{"compound": "free-standing (-111) slab of monoclinic (P21/c) Hf0.5Zr0.5O2 with 6 cation layers", "system": "Hf/Zr alternating plane by plane, clean surfaces, 2 substitutional Sm at Hf sites with 1 O vacancy in a 44 Å² lateral cell, dopants in the second cation layer from the surface", "method": "r²SCAN+rVV10", "remark": "this method missed its lab check; includes a move of the O vacancy to the surface", "Sm segregation energy relative to the central layer of the film, negative for favorable segregation [eV per Sm]": -0.530}